Computed values

When As₃O₃S (R3̄, no. 148) is calculated with DFT (r2SCAN), the magnetic moment per atom is 0.00 μB/atom.